First-principles data

isolated neutral P–K diatomic system, lowest-energy electronic state found by scalar-relativistic r²SCAN => highest occupied molecular orbital (HOMO) energy at r = 0.45 Å -7.03 eV, highest occupied molecular orbital (HOMO) energy at r = 0.5 Å -5.88 eV, highest occupied molecular orbital (HOMO) energy at r = 0.6 Å -3.83 eV, highest occupied molecular orbital (HOMO) energy at r = 0.7 Å -3.09 eV, highest occupied molecular orbital (HOMO) energy at r = 0.8 Å -3.94 eV, highest occupied molecular orbital (HOMO) energy at r = 0.9 Å -3.54 eV
an isolated pair of neutral Y and Cs atoms, lowest electronic state found by scalar-relativistic r²SCAN => highest occupied molecular orbital (HOMO) energy at r = 1.4 Å -3.19 eV, highest occupied molecular orbital (HOMO) energy at r = 1.5 Å -3.20 eV, highest occupied molecular orbital (HOMO) energy at r = 1.6 Å -2.75 eV, highest occupied molecular orbital (HOMO) energy at r = 1.8 Å -2.71 eV, highest occupied molecular orbital (HOMO) energy at r = 2 Å -2.77 eV, highest occupied molecular orbital (HOMO) energy at r = 2.2 Å -2.79 eV
isolated neutral N–Zn diatomic system, lowest-energy electronic state found by scalar-relativistic r²SCAN => highest occupied molecular orbital (HOMO) energy at r = 0.4 Å -7.05 eV, highest occupied molecular orbital (HOMO) energy at r = 0.45 Å -6.71 eV, highest occupied molecular orbital (HOMO) energy at r = 0.5 Å -6.73 eV, highest occupied molecular orbital (HOMO) energy at r = 0.6 Å -6.84 eV, highest occupied molecular orbital (HOMO) energy at r = 0.7 Å -6.43 eV, highest occupied molecular orbital (HOMO) energy at r = 0.8 Å -6.43 eV
isolated neutral Ni–Rh diatomic system, lowest-energy electronic state found by scalar-relativistic r²SCAN => highest occupied molecular orbital (HOMO) energy at r = 0.3 Å -4.06 eV, highest occupied molecular orbital (HOMO) energy at r = 0.35 Å -5.41 eV, highest occupied molecular orbital (HOMO) energy at r = 0.4 Å -5.73 eV, highest occupied molecular orbital (HOMO) energy at r = 0.45 Å -5.50 eV, highest occupied molecular orbital (HOMO) energy at r = 0.5 Å -4.45 eV, highest occupied molecular orbital (HOMO) energy at r = 0.6 Å -4.52 eV
an isolated pair of neutral Li and Cd atoms, lowest electronic state found by scalar-relativistic r²SCAN => highest occupied molecular orbital (HOMO) energy at r = 1.4 Å -3.03 eV, highest occupied molecular orbital (HOMO) energy at r = 1.5 Å -2.93 eV, highest occupied molecular orbital (HOMO) energy at r = 1.6 Å -2.83 eV, highest occupied molecular orbital (HOMO) energy at r = 1.8 Å -2.65 eV, highest occupied molecular orbital (HOMO) energy at r = 2 Å -2.91 eV, highest occupied molecular orbital (HOMO) energy at r = 2.2 Å -2.95 eV
an isolated pair of neutral Br and Xe atoms, lowest electronic state found by scalar-relativistic r²SCAN => highest occupied molecular orbital (HOMO) energy at r = 0.3 Å -4.20 eV, highest occupied molecular orbital (HOMO) energy at r = 0.35 Å -2.65 eV, highest occupied molecular orbital (HOMO) energy at r = 0.4 Å -3.21 eV, highest occupied molecular orbital (HOMO) energy at r = 0.45 Å -2.71 eV, highest occupied molecular orbital (HOMO) energy at r = 0.5 Å -3.82 eV, highest occupied molecular orbital (HOMO) energy at r = 0.6 Å -2.59 eV
an isolated pair of neutral H and Si atoms, lowest electronic state found by scalar-relativistic r²SCAN => highest occupied molecular orbital (HOMO) energy at r = 0.25 Å -6.36 eV, highest occupied molecular orbital (HOMO) energy at r = 0.3 Å -6.33 eV, highest occupied molecular orbital (HOMO) energy at r = 0.35 Å -6.25 eV, highest occupied molecular orbital (HOMO) energy at r = 0.4 Å -6.14 eV, highest occupied molecular orbital (HOMO) energy at r = 0.45 Å -5.99 eV, highest occupied molecular orbital (HOMO) energy at r = 0.5 Å -5.84 eV
isolated neutral S–La diatomic system, lowest-energy electronic state found by scalar-relativistic r²SCAN => highest occupied molecular orbital (HOMO) energy at r = 1.2 Å -2.82 eV, highest occupied molecular orbital (HOMO) energy at r = 1.3 Å -2.37 eV, highest occupied molecular orbital (HOMO) energy at r = 1.4 Å -2.46 eV, highest occupied molecular orbital (HOMO) energy at r = 1.5 Å -2.65 eV, highest occupied molecular orbital (HOMO) energy at r = 1.6 Å -2.83 eV, highest occupied molecular orbital (HOMO) energy at r = 1.8 Å -3.04 eV
isolated neutral Cr–Ba diatomic system, lowest-energy electronic state found by scalar-relativistic r²SCAN => highest occupied molecular orbital (HOMO) energy at r = 0.7 Å -4.39 eV, highest occupied molecular orbital (HOMO) energy at r = 0.8 Å -3.97 eV, highest occupied molecular orbital (HOMO) energy at r = 0.9 Å -4.11 eV, highest occupied molecular orbital (HOMO) energy at r = 1 Å -4.92 eV, highest occupied molecular orbital (HOMO) energy at r = 1.1 Å -4.17 eV, highest occupied molecular orbital (HOMO) energy at r = 1.2 Å -4.05 eV
isolated neutral Cu–Kr diatomic system, lowest-energy electronic state found by scalar-relativistic r²SCAN => highest occupied molecular orbital (HOMO) energy at r = 0.25 Å -2.05 eV, highest occupied molecular orbital (HOMO) energy at r = 0.3 Å -2.79 eV, highest occupied molecular orbital (HOMO) energy at r = 0.35 Å -3.54 eV, highest occupied molecular orbital (HOMO) energy at r = 0.4 Å -4.65 eV, highest occupied molecular orbital (HOMO) energy at r = 0.45 Å -4.95 eV, highest occupied molecular orbital (HOMO) energy at r = 0.5 Å -3.46 eV
an isolated pair of neutral Br and Ba atoms, lowest electronic state found by scalar-relativistic r²SCAN => highest occupied molecular orbital (HOMO) energy at r = 2.2 Å -2.80 eV, highest occupied molecular orbital (HOMO) energy at r = 2.4 Å -2.93 eV
isolated neutral Mg–Y diatomic system, lowest-energy electronic state found by scalar-relativistic r²SCAN => highest occupied molecular orbital (HOMO) energy at r = 1.8 Å -3.30 eV, highest occupied molecular orbital (HOMO) energy at r = 2 Å -3.39 eV, highest occupied molecular orbital (HOMO) energy at r = 2.2 Å -3.46 eV, highest occupied molecular orbital (HOMO) energy at r = 2.4 Å -3.41 eV, highest occupied molecular orbital (HOMO) energy at r = 2.6 Å -3.49 eV, highest occupied molecular orbital (HOMO) energy at r = 2.8 Å -3.30 eV
an isolated pair of neutral H and Cl atoms, lowest electronic state found by scalar-relativistic r²SCAN => highest occupied molecular orbital (HOMO) energy at r = 0.05 Å -10.58 eV, highest occupied molecular orbital (HOMO) energy at r = 0.07 Å -10.46 eV, highest occupied molecular orbital (HOMO) energy at r = 0.1 Å -10.33 eV, highest occupied molecular orbital (HOMO) energy at r = 0.125 Å -10.28 eV, highest occupied molecular orbital (HOMO) energy at r = 0.15 Å -10.25 eV, highest occupied molecular orbital (HOMO) energy at r = 0.2 Å -10.22 eV
isolated neutral Sb–Lu diatomic system, lowest-energy electronic state found by scalar-relativistic r²SCAN => highest occupied molecular orbital (HOMO) energy at r = 0.4 Å -4.83 eV, highest occupied molecular orbital (HOMO) energy at r = 0.45 Å -4.39 eV, highest occupied molecular orbital (HOMO) energy at r = 0.5 Å -4.10 eV, highest occupied molecular orbital (HOMO) energy at r = 0.6 Å -4.39 eV, highest occupied molecular orbital (HOMO) energy at r = 0.7 Å -4.47 eV, highest occupied molecular orbital (HOMO) energy at r = 0.8 Å -4.91 eV
isolated neutral Na–Tl diatomic system, lowest-energy electronic state found by scalar-relativistic r²SCAN => highest occupied molecular orbital (HOMO) energy at r = 2 Å -3.41 eV, highest occupied molecular orbital (HOMO) energy at r = 2.2 Å -3.21 eV, highest occupied molecular orbital (HOMO) energy at r = 2.4 Å -3.05 eV, highest occupied molecular orbital (HOMO) energy at r = 2.6 Å -2.91 eV, highest occupied molecular orbital (HOMO) energy at r = 2.8 Å -2.80 eV
an isolated pair of neutral Co and Pd atoms, lowest electronic state found by scalar-relativistic r²SCAN => highest occupied molecular orbital (HOMO) energy at r = 0.7 Å -4.53 eV, highest occupied molecular orbital (HOMO) energy at r = 0.8 Å -4.60 eV, highest occupied molecular orbital (HOMO) energy at r = 0.9 Å -4.69 eV, highest occupied molecular orbital (HOMO) energy at r = 1 Å -4.65 eV, highest occupied molecular orbital (HOMO) energy at r = 1.1 Å -4.42 eV, highest occupied molecular orbital (HOMO) energy at r = 1.2 Å -4.22 eV